B3LYP-D4/C-PCM with 12 explicit outer waters gives aqueous [V(OH)(H2O)5]⁺ (octahedral, quartet) an average V–O(hydroxide) bond length of 2.116 Å, an average vanadium–water bond length of 2.191 Å, a mean number of H-bonds donated by the solute to the outer waters of 10.3 and an average number of HBs accepted from the outer solvating waters of 6.